DFT results

Formula; Symmetry; Case; Method; Remark; Result
MnCoSn2; Fm-3m; -0.8% biaxial strain in the (111) plane; DFT (PBEsol); not the ground state; "lattice constant a 6.359 Å; density 9.087 g/cm³; mean distance to the nearest neighbour 2.724 Å; shortest distance from Mn to its first shell of neighbours 2.727 Å; longest distance from Mn to its first shell of neighbours 2.831 Å; strain normal to the (111) plane 3.849 %"
Ge3Si3N8; C2, #5; ε_biax = +1.6% in the (001) plane; HSE06@PBE; -; computed band gap 4.19 eV
Ge2Al2Te5; P-3m1, #164; ε_biax = +1.2% in the (0001) plane; rev-vdW-DF2; -; "energy relative to the unstrained cell 2.230 meV/atom; mean in-plane stress, positive in tension 1.092 GPa"
PbSi5N8; R-3m; -; r2SCAN meta-GGA; -; electron effective mass 0.30 electron masses
Ga4TeSe3; P3m1, #156; ε_biax = +1% in the (0001) plane; r²SCAN+rVV10; -; computed smallest direct gap 0.608 eV
WCoGe; P-62m, #189; in the ferromagnetic phase; r2SCAN meta-GGA; doubtful: it includes the strain energy of another functional's geometry; formation energy 0.13 eV per atom
InGaAl2Sb4; P-4m2, #115; uniaxial [110] strain of -1%; DFT (PBE); doubtful: the gap is so narrow that the bands may be inverted; hole mass (harmonic mean over directions) 0.054 m_e
Pt8GeSi7; Pm, #6; -; PET-OMat-S (machine-learned potential); without LO-TO splitting; highest zone-center phonon 403 cm⁻¹
Hf2ZrNiSi4; Pm, #6; -; PET-OMat-S (machine-learned potential); -; formation energy -0.58 eV per atom
GeSiO4; P2_1/c, #14; -; PBE0@PBE; -; computed smallest direct gap 5.730 eV
SrCuSb; P63/mmc; +1% uniaxial strain along [0001]; PET-MAD-S 1.6 (machine-learned potential); -; "energy relative to the unstrained cell 0.436 meV/atom; uniaxial stress, positive in tension 0.582 GPa"
zinc metasilicate; Ibam, #72; ε_biax = -0.75% in the (001) plane; DFT (PBE); -; "longest distance from O to its first shell of neighbours 1.641 Å; strain normal to the (001) plane 0.589 %"